DFT results

r2SCAN meta-GGA run on Ca₄HfN₄ in P-1, (1 0 0) surface plane finished: surface formation energy = 1.2 J m-2
DD-RSH-CAM with spin-orbit coupling run on Bi₃NbO₇ in C222₁ finished: offset of the lowest direct gap above the band gap calculated with DD-RSH-CAM = 0.15 eV